Calculated properties

Ra₂MgS₃ (Pnma); r²SCANh; magnetic moment 0.0 μB per atom
Mn₂F₇ (P2₁); r²SCAN+U (remark: the magnetic order is undecided); magnetic moment 0.8 μB per atom
orthorhombic palladium monosilicide; PBE; magnetic moment 0.0 μB per atom
LiMg₃Mn₂Te₆ (P1); r2SCAN; magnetic moment 0.8 μB per atom
CsMo₃O₈ (P3̄m1); HSE06; magnetic moment 0.0 μB per atom
Hf₂N₂Se (P3̄m1); r2SCAN; magnetic moment 0.0 μB per atom
CdInGaTe4 (I-4); r2SCAN; magnetic moment 0.0 μB per atom
Tl3NiCl5 (Cmcm); r²SCAN+U; magnetic moment 0.0 μB per atom
Ta2Be2C3 (P63/mmc); r2SCAN (remark: the magnetic order is undecided); magnetic moment 0.1 μB per atom
CsSmZnTe₃ (Cmcm); r2SCAN (remark: 4f moments left out); magnetic moment 0.0 μB per atom
K₂PtH₃ (Cmmm); r2SCAN; magnetic moment 0.0 μB per atom
Eu₃O₄Br (Cmcm); PBE; magnetic moment 2.2 μB per atom